Simulation summary

Within HSE, a carbon-vacancy complex (C(Si)–V(Si)) in silicon (charge +1, spin 1/2, about C3v symmetry, nucleus: Si with 4 Si at 2.35 to 2.41 Å, 3.75 Å from the atom with the most spin, mean of 6 alike) (remark: sensitive to the k-mesh; the isotropic part lacks core polarization) is found to have an isotropic ²⁹Si hyperfine coupling a of -7.11 MHz and an axial ²⁹Si hyperfine coupling b (A∥ = a + 2b) of -1.49 MHz.

As on Si's site next to a vacancy of Si in 4H-SiC (P63mc) (4H polytype, charge -2, spin 1/2, on the quasi-cubic site of Si and the quasi-cubic site of Si, about C1 symmetry, nucleus: Si with 4 C at 1.83 to 1.91 Å, 1.83 Å from the atom with the most spin) was studied in DD-PBE0 on HSE06 geometries (remark: the isotropic part lacks core polarization), where its isotropic ²⁹Si hyperfine coupling a equals 27.9 MHz and its axial ²⁹Si hyperfine coupling b (A∥ = a + 2b) equals 0.55 MHz.

Within DD-PBE0 on HSE06 geometries, the boron–boron complex (B(Si)–B(Si)) in β-silicon nitride (charge -1, spin 1/2, about Cs symmetry, nucleus: Si with 4 N at 1.73 to 1.81 Å, 1.81 Å from the atom with the most spin) (remark: the isotropic part lacks core polarization) is found to have an isotropic ²⁹Si hyperfine coupling a of 34.4 MHz and an axial ²⁹Si hyperfine coupling b (A∥ = a + 2b) of -0.62 MHz.

Within DD-PBE0 on HSE06 geometries, the nitrogen–phosphorus complex (N(O)–P(Si)) in alpha-quartz silicon dioxide (P3₂21) (charge -1, spin 1/2, about C1 symmetry, nucleus: Si with 4 O at 1.61 to 1.62 Å, 3.03 Å from the atom with the most spin) (remark: this charge is never the stable one; the isotropic part lacks core polarization) is found to have an isotropic ²⁹Si hyperfine coupling a of -22.4 MHz and an axial ²⁹Si hyperfine coupling b (A∥ = a + 2b) of -1.17 MHz.